Computed values

## Te2O3F2 in P-1, +3.6% uniaxial strain along [100], other dimensions held
LDA results
calculated minimum direct band gap: 3.467 eV

## IGZO in R3m
AM05 results
calculated minimum direct band gap: 1.207 eV
experiment: InGaZnO4 (R-3m): band gap 3.5 eV (single crystal)

## C14H14Cl2CdN2O in P-1
DD-PBE0 results
calculated minimum direct band gap: 4.060 eV

## MgHg5S6 in R32, on the lattice of MgHg5Se6
PBE0 results
remark: doubtful
calculated minimum direct band gap: 1.283 eV

## AgAlSiTe4 in I-4
WC results
calculated minimum direct band gap: 1.567 eV

## K2ZrTiO6 (potassium zirconium titanium oxide) in Cm
GW (G0W0@r2SCAN) results
calculated minimum direct band gap: 4.640 eV

## HgSb2SeSCl2 in Cm, +2% biaxial (100) strain at constant perpendicular cell length
PBEsol+D3 results
calculated minimum direct band gap: 1.213 eV

## Cu5FCl4 in I4/mmm
GFN1-xTB (tight binding) results
calculated minimum direct band gap: 0.707 eV